Sb on C's site in C (space group Fd-3m) (charge 0, spin 1/2, about C3v symmetry, nucleus: C with 4 C at 1.54 to 1.55 Å, 6.13 Å from the atom with the most spin) was studied in DD-PBE0 on HSE06 geometries (remark: the cell is far too small for this state), where its isotropic ¹³C hyperfine coupling a equals 36.2 MHz, its axial ¹³C hyperfine coupling b (A∥ = a + 2b) equals 0.04 MHz and its net spin on the atom (in its Voronoi cell) equals 0.006 electrons.